Simulation summary

revPBE run on ZnB12O14(OH)10 (space group P21/c, no. 14) finished: lattice parameter a = 11.945 Å, lattice parameter b = 8.797 Å, c = 8.904 Å, beta = 101.78 °